We ran DFT-PBEsol on Nb2W2Mo in No. 12 (under biaxial strain of -1% in the (001) plane) and found that its volume is 16.1 Å³ per atom.